## HfO₂ (polar orthorhombic, No. 29) doped with Y on 12.5% of cation sites and F on 6.25% of anion sites, fully relaxed (zero stress), one Hf₂₈Y₄O₆₀F₄ SQS realization, single ferroelectric domain, Voigt axes 1 ∥ long lattice vector and 3 ∥ P counted from fluorite
r²SCAN+rVV10 results
remark: not checked against measurements
piezoelectric stress coefficient e33: -1.16 C m⁻²
piezoelectric stress coefficient e31: -1.10 C m⁻²
piezoelectric stress coefficient e32: -1.18 C m⁻²
piezoelectric stress coefficient e15: -0.14 C m⁻²
piezoelectric stress coefficient e24: 0.61 C m⁻²

## wz-AlN:Ga,Y with 12.5% Ga and 12.5% Y as percentages of all cation sites, zero pressure, one Al₃₆Ga₆Y₆N₄₈ SQS, single-domain state
r²SCAN+rVV10 results
remark: not checked against measurements
piezoelectric stress coefficient e33: 1.66 C m⁻²
piezoelectric stress coefficient e31: -0.67 C m⁻²
piezoelectric stress coefficient e15: -0.39 C m⁻²
effective e31 of a clamped film: -1.31 C m⁻²